Simulation summary

Formula & Space group & Method & Remark & Alloy formation enthalpy from the Fm$\bar{3}$m parent compounds PdAl$_{2}$ and PdSn$_{2}$ [meV/atom] \\
\hline
Pd2Al3Sn & Pn-3m & DFT (LDA) & doubtful: it includes the strain energy of another functional's geometry & 21.07 \\